Computed values

beta-Ga₂O₃, gallium-site phosphorus (P_{Ga}), charge +2, at a 4-fold site of Ga, Cs symmetry; RPBE at r2SCAN's lattice; average P–O bond length over 4 bonds to the defect P: 1.570 angstrom
wurtzite ZnO (space group P63mc), P on Zn's site, charge +3, C3v symmetry; DFT-r2SCAN (remark: further local modes may be missing); average P–O bond length over 4 bonds to the defect P: 1.568 angstrom; total magnetic moment (spin contribution): 0 μB